{"compound": "Ta3S5", "space_group": "#1", "system": "n-type carriers", "method": "r²SCAN + spin-orbit coupling", "remark": "The undoped crystal's own electrons and holes change the coefficient by 10 μV/K or more up to 10²⁰ per cm³ at 300 K, up to 10²¹ at 600 K and up to 10²¹ at 900 K, and the second set's often at heavier doping and lower temperature too. Those values, of which some even have their sign reversed, hang on the overlap, and on giving electrons and holes the same relaxation time. r2SCAN can close a real gap. HSE06 gives these bands no gap", "Seebeck coefficient α for a doping density of 1e+18/cm³ at 600 K [uV/K]": 22, "Seebeck coefficient α for a doping density of 1e+19/cm³ at 600 K [uV/K]": 18, "Seebeck coefficient α for a doping density of 1e+20/cm³ at 600 K [uV/K]": -18, "Seebeck coefficient α for a doping density of 1e+21/cm³ at 600 K [uV/K]": -59}
{"compound": "Bi2Te2S", "space_group": "P21/m", "system": "electrons", "method": "r²SCAN + spin-orbit coupling", "remark": "The undoped crystal's own electrons and holes change the coefficient by 10 μV/K or more up to 10¹⁹ per cm³ at 300 K, up to 10²⁰ at 600 K and up to 10²⁰ at 900 K, and the second set's often at heavier doping and lower temperature too. Those values hang on the gap, and on giving electrons and holes the same relaxation time. r2SCAN usually makes a gap too narrow. HSE06 gives these bands a gap of 0.18 eV", "Seebeck coefficient α for a doping density of 1e+18/cm³ at 600 K [uV/K]": -162, "Seebeck coefficient α for a doping density of 1e+19/cm³ at 600 K [uV/K]": -173, "Seebeck coefficient α for a doping density of 1e+20/cm³ at 600 K [uV/K]": -175, "Seebeck coefficient α for a doping density of 1e+21/cm³ at 600 K [uV/K]": -49}
{"compound": "AgSnVO5", "space_group": "C2/c", "system": "electrons", "method": "r²SCAN + spin-orbit coupling", "Seebeck coefficient α for a doping density of 1e+18/cm³ at 600 K [uV/K]": -619, "Seebeck coefficient α for a doping density of 1e+19/cm³ at 600 K [uV/K]": -421, "Seebeck coefficient α for a doping density of 1e+20/cm³ at 600 K [uV/K]": -229, "Seebeck coefficient α for a doping density of 1e+21/cm³ at 600 K [uV/K]": -75}
{"compound": "Ag3PS4", "space_group": "#218", "system": "n-type carriers", "method": "HSE06 + spin-orbit coupling", "Seebeck coefficient α for a doping density of 1e+18/cm³ at 600 K [uV/K]": -399, "Seebeck coefficient α for a doping density of 1e+19/cm³ at 600 K [uV/K]": -210, "Seebeck coefficient α for a doping density of 1e+20/cm³ at 600 K [uV/K]": -71}